At the DFT-r2SCAN level, AgAuZnSiSe4 (space group I-4) shows an electron effective mass m* of 0.08 mₑ.